First-principles data

Within r²SCAN, a (110)-oriented AlCoSr2O5 surface (space group Ima2, #46) is found to have a surface energy γ of 0.98 J m⁻².